First-principles data

We ran DFT-PBEsol on Au substituting for Co (next to 4 Co and 8 Pt) in FeCo2Pt3Ni2 [P4mm] (25% Au) and found that its density of states within about 0.4 eV of the Fermi level is 1.290 states/eV per atom, its spin polarisation near the Fermi level is -46.10 %, its net spin moment of the cell is 15.23 μB and its largest spin moment on one atom is 2.760 μB.

We ran PET-MAD-S 1.6 (machine-learned potential) on LaY5N6 (lanthanum yttrium nitride) [C2/m, #12] and found that its formation energy is -1.92 eV per atom.

When FeTaNbO6 (iron tantalum niobium oxide) [Cm, #8] is calculated with SCAN+rVV10, the magnetic moment is 0.44 μB per atom.

When the (010) surface of VTaO4 [P21/c] (7.0 Å film) is calculated with DFT-PBEsol, the magnetic moment is 0.33 μB per atom.